ordered In0.75Al0.25As [Cm], +1.5% [001]/[010] shear strain
functional: CHGNet 0.3.0 (machine-learned potential)
energy relative to the unstrained cell: 0.062 meV/atom
shear stress: 0.015 GPa

GaTaO4 (gallium tantalate) [Cmc21], +1% (010) biaxial strain
functional: PET-OMat-S (machine-learned potential)
energy relative to the unstrained cell: 1.371 meV/atom
mean in-plane stress, positive in tension: 1.669 GPa

NbP (niobium phosphide) [I41md], +2.25% biaxial (001) strain at constant perpendicular cell length
functional: PBEsol
energy relative to the unstrained cell: 23.48 meV/atom
mean in-plane stress, positive in tension: 10.41 GPa

WMoTe4 [P-6m2], -1.5% biaxial strain in the (0001) plane
functional: LDA
energy relative to the unstrained cell: 6.339 meV/atom
mean in-plane stress, positive in tension: -2.869 GPa

barium titanium tin oxide (Ba2TiSnO6) [P4/mmm], uniaxially strained by +3% along [110]
functional: r2SCAN
energy relative to the unstrained cell: 9.456 meV/atom
uniaxial stress, positive in tension: 7.700 GPa

NbVO5 [Cm], +4.5% shear strain between [010] and [100]
functional: r2SCAN
energy relative to the unstrained cell: 2.026 meV/atom
shear stress: 1.111 GPa

tantalum sulfide (Ta3S2) [Aem2], -1.5% (100) biaxial strain
functional: PBE
energy relative to the unstrained cell: 6.692 meV/atom
mean in-plane stress, positive in tension: -4.010 GPa

ordered Ga0.25In0.75N [Pm], +2% biaxial (001) strain at constant perpendicular cell length
functional: PBE
energy relative to the unstrained cell: 10.31 meV/atom
mean in-plane stress, positive in tension: 5.478 GPa

TiBiFe2O6 [R3], -1% biaxial strain in the (0001) plane
functional: MACE-MPA-0 (machine-learned potential)
energy relative to the unstrained cell: 1.520 meV/atom
mean in-plane stress, positive in tension: -1.941 GPa

I6LiNaO16 [P-4], +1.6% biaxial (100) strain at constant perpendicular cell length
functional: PBE
remark: doubtful: the cell may not be fully relaxed
energy relative to the unstrained cell: 1.139 meV/atom
mean in-plane stress, positive in tension: 0.614 GPa

tantalum niobium molybdenum carbide (Ta2Nb3MoC6) [P3m1], -3% (11-20) biaxial strain
functional: PET-OMat-S (machine-learned potential)
energy relative to the unstrained cell: 36.52 meV/atom
mean in-plane stress, positive in tension: -17.88 GPa

Ti-Ru-Ir-Al compound TiRuIrAl [P4mm], uniaxially strained by +2% along [110]
functional: r2SCAN
energy relative to the unstrained cell: 5.406 meV/atom
uniaxial stress, positive in tension: 6.512 GPa

cerium ruthenium silicide (CeRu2Si2) [I4/mmm], ε = -3% along [100], all other strain components zero
functional: PET-OMat-S (machine-learned potential)
energy relative to the unstrained cell: 11.09 meV/atom
uniaxial stress, positive in tension: -6.985 GPa

Ba2HfRuO6 [Fm-3m], -0.75% uniaxial strain along [001]
functional: MACE-MPA-0 (machine-learned potential)
energy relative to the unstrained cell: 0.591 meV/atom
uniaxial stress, positive in tension: -1.805 GPa

zinc-blende GaAs [F-43m], -0.75% biaxial strain in the (001) plane
functional: PET-OMat-S (machine-learned potential)
energy relative to the unstrained cell: 0.928 meV/atom
mean in-plane stress, positive in tension: -0.809 GPa

hafnium zirconium titanium oxide (HfZrTi2O8) [P422], uniaxially strained by -3% along [110]
functional: PBEsol
energy relative to the unstrained cell: 5.711 meV/atom
uniaxial stress, positive in tension: -5.725 GPa